DFT results

1T-silicon ditelluride (P-3m1), substitutional Br impurity at the Te site, 1/18 substitution by HSE06+D3(BJ) (remark: doubtful: it includes the strain energy of another functional's geometry) => ΔE_sub -1.1 eV
trihafnium tetranitride (Hf3N4) (C2/m), substitutional Lu impurity at the Hf site (site 2 of 2), 1/12 substitution by MACE-MPA-0+D3(BJ) (machine-learned potential) => ΔE_sub 1.3 eV
Y2SnTe4 (P-1), substitutional Bi impurity at the Sn site, 1/5 substitution by HSE06 (remark: doubtful: the cell isn't fully relaxed) => ΔE_sub 0.9 eV
ordered MgHf0.5Zr1.5N3 (C2/m), (010) surface, 14.3 Å thick by r2SCAN => surface energy per unit area 2.5 J m⁻²
Cd2ZnS2Te (Imm2), (100) surface, 8.3 Å thick by PBEsol => surface energy per unit area 0.3 J m⁻²
Be2Zn3Se5 (R3m), (11-20) surface, 5.8 Å thick by sX-LDA => ionization energy 6.6 eV
CoPt2 (I4_1/amd), (001) surface, 22.9 Å thick by PBEsol => workfunction 5.4 eV
Ca3FeN3 (Cmcm), (001) surface, 9.9 Å thick by HSE06 => highest spin magnetic moment among all atomic sites 2.418 μB